A W_{Hf}-H_{i} pair in baddeleyite-type hafnium dioxide (net spin 0 μB at charge +3 and 1 μB at charge +2) was studied in r²SCAN (remark: the pair isn't bound at some charges; such barriers missed their lab check, and real ones can be far lower), where its ΔEb for electron capture, q = +3 (classical, from potential energy curves along the configuration coordinate) equals 0.88 eV and its Marcus barrier for electron capture in charge state +3 equals 0.86 eV.
Within RPBE on r2SCAN geometries, one impact of a neutral 50 eV Ar atom on a-Si3N4 with F and NH (rearranged structure) (incident at 75° from the normal, on a line that passes 1.95 Å from F 0.4 Å below the top and 1.99 Å from H 0.7 Å above the top, slab at 0 K, at the moment of the greatest force on the projectile) (remark: not checked against measurements; one trajectory, not a mean; a learned potential made the glass) is found to have a relative potential energy (reference: substrate at rest, projectile far from the surface) of 7.74 eV.
Within ωB97M-V//ωB97X-D3(BJ), the gas-phase dissociation TeH(hmds)⁺ → Te(hmds) + H⁺ (hmds: bis(trimethylsilyl)amido) (remark: not checked against measurements) is found to have a ΔE of dissociation at 0 K of 8.72 eV.
Within r²SCAN, 2D Pb2SSe (SnS prototype), top Pb+S, bottom Pb+Se (relaxed from a polar start) (remark: not checked against measurements) is found to have an E_VBM − E_vac (top side) of -4.543 eV and a conduction band minimum relative to the top vacuum level of -2.678 eV.
H2O2* → 2 OH* on Cp-precovered Rh(111) (1.9 Cp/nm²) (1.57 nm² cell) was studied in harmonic transition-state theory on RPBE//rev-vdW-DF2, where its base-10 logarithm of the forward reaction rate constant in s⁻¹ at 200 °C equals 12.7, its base-10 logarithm of the forward reaction rate constant in s⁻¹ at 300 °C equals 12.7, its base-10 logarithm of the forward reaction rate constant in s⁻¹ at 400 °C equals 12.8 and its log10 of the backward rate constant in site⁻¹ s⁻¹ at 300 °C and unit coverages equals -7.8.
Within r²SCAN, Ca/Ge co-doped zinc-blende GaN (25% Ca and 25% Ge, as fractions of cation sites) (stress-free, one quasi-random Ga24Ca12Ge12N48 cell) (remark: not checked against measurements) is found to have an a of 4.670 Å.
the gas-phase protolysis InF3 + PH3 → In(PH2)F2 + HF was studied in ωB97M-V//ωB97X-D3(BJ), where its heat of reaction ΔH at 298 K equals -33.0 kJ mol⁻¹, its ΔGr at 1 bar and 100 °C equals -35.3 kJ mol⁻¹, its ΔGr at 1 bar and 200 °C equals -35.9 kJ mol⁻¹, its ΔGr at 1 bar and 300 °C equals -36.5 kJ mol⁻¹ and its ΔGr at 1 bar and 400 °C equals -37.3 kJ mol⁻¹.
The removal of one surface atom as TiF4(g) on fluorinated anatase TiO2(101), with 5.2 terminal F and 5.2 bridging F per nm², after replacing 3.4 O per nm² by 2 F each (1.16 nm² cell) was studied in RPBE//r2SCAN+rVV10 (remark: not checked against measurements; a rebuilt layer, which a real surface needn't reach; an upper bound), where its ΔE_rem (minimum over sites found, any ligands supplied by the surface) equals 0.29 eV.